Q: What does r2SCAN give for Sn₈Ge (space group P1, No. 1)?
A: The ΔH_f is 0.1 eV per atom.

Q: What does r²SCAN+rVV10 give for CuGaOS (space group P2₁/c, No. 14)?
A: The ΔH_f is -1.1 eV per atom.

Q: What does r²SCAN+rVV10 give for Mg2SnTe4 (space group I-4)?
A: The ΔH_f is -0.6 eV per atom.

Q: What does r2SCAN give for BaPb₃O (space group P4/nmm, No. 129)?
A: The ΔH_f is -1.0 eV per atom.

Task: estimate the r²SCANh result for In₃AsP₂ (space group Imm2, No. 44).
Answer: ΔH_f -0.4 eV per atom

Q: What does r2SCAN give for C15 LaOs2 (space group Fd-3m)?
A: The ΔH_f is 0.0 eV per atom.

Task: estimate the r²SCAN+D4 result for CdGeTe3 (space group R3m).
Answer: ΔH_f -0.1 eV per atom

Task: estimate the r²SCAN+rVV10 result for PbSn (space group Immm).
Answer: ΔH_f 0.1 eV per atom

Task: estimate the r2SCAN result for Ba3GeO (space group Pnma).
Answer: ΔH_f -1.5 eV per atom

Task: estimate the r²SCAN+U result for nickel niobate (space group P4₂/n, No. 86).
Answer: ΔH_f -2.6 eV per atom

Q: What does r²SCAN+rVV10 give for Rb₂AgAu₂ (space group Immm, No. 71)?
A: The ΔH_f is -0.2 eV per atom.

Task: estimate the r2SCAN result for magnesium antimonide (space group I4̄2d, No. 122).
Answer: ΔH_f -0.5 eV per atom
When Mg3Sb2 (P-3m1) is measured, the formation enthalpy is -68 kcal/mol, or -0.59 eV/atom.

Task: estimate the r2SCAN result for Be3CoS4 (space group I-42m).
Answer: ΔH_f -1.0 eV per atom

Task: estimate the r2SCAN result for SnSF (space group P2₁3, No. 198).
Answer: ΔH_f -1.2 eV per atom

Task: estimate the HSEsol result for Li₂Ti₃Pd₂AuIn₃ (space group Imm2, No. 44).
Answer: ΔH_f -0.5 eV per atom

Q: What does r2SCAN give for K₃BaMn₆Ga₂As₈ (space group P3̄m1, No. 164)?
A: The ΔH_f is -0.7 eV per atom.